DFT results

DFT-PBE run on triclinic BrRe₃Se₂Te₂ (P1̄), 2D form, 1 layer finished: E_vac − E_VBM = 5.8 eV
DFT-PBE run on GaSb (gallium(III) antimonide), (110) slab, 11.0 Å film finished: E_vac − E_VBM = 4.5 eV; vs expt.: ionisation energy 4.76 eV (single crystal, (110) face, photoelectric threshold)
PBE+D3 run on rhombohedral dibismuth triselenide (R3̄m), 2D form, 2 layers finished: E_vac − E_VBM = 5.6 eV
rSCAN run on Bi₂Sb₄Se₄Te₅, 2D form (remark: doubtful) finished: E_vac − E_VBM = 5.5 eV
DFT-PBE run on rhombohedral cadmium indium aluminum oxide (CdInAlO₄) (R3m), (112̄0) slab, 5.0 Å film finished: E_vac − E_VBM = 5.6 eV
DFT-r2SCAN run on orthorhombic In₃PSb₂(010) slab (Imm2), 20.1 Å film finished: E_vac − E_VBM = 4.8 eV
optB88-vdW run on tungsten molybdenum sulfide (WMoS₄), 2D form finished: E_vac − E_VBM = 5.8 eV
optB88-vdW run on rhombohedral LiGaSe₂ (lithium gallium diselenide) (R3m), (112̄0) slab, 10.1 Å film finished: E_vac − E_VBM = 5.7 eV
r2SCAN+rVV10 run on monoclinic Ga₂SSe (C2/m), 2D form, 2 layers finished: E_vac − E_VBM = 5.9 eV
DFT-PBEsol run on orthorhombic AsIn₃PSb(010) slab (Imm2), 10.9 Å film finished: E_vac − E_VBM = 4.7 eV
PBEsol+D3(BJ) run on Sb2O3 (Pccn), (001) surface, 8.1 Å film finished: E_vac − E_VBM = 5.6 eV
DFT-PBE run on Ge₂SSe, 2D form finished: E_vac − E_VBM = 4.3 eV
DFT-PBE run on tetragonal tungsten vanadium molybdenum oxide (WV₂MoO₁₀) (P4̄), 2D form, 1 layer finished: E_vac − E_VBM = 5.8 eV
vdW-DF run on monoclinic MoSSe (Cm), 2D form, 2 layers (remark: doubtful) finished: E_vac − E_VBM = 5.4 eV
AM05 run on stishovite (silicon(IV) oxide), (100) slab, 10.5 Å film finished: E_vac − E_VBM = 8.5 eV; vs expt.: SiO2 (amorphous): ionisation energy 9.4 eV
r2SCAN+rVV10 run on orthorhombic SnO (tin(II) oxide) (Pmn2₁), 2D form, 2 layers finished: E_vac − E_VBM = 5.5 eV; vs expt.: SnO (P4/nmm): ionisation energy 4.65 eV (film, p-type, measured in air, photoelectron spectroscopy in air)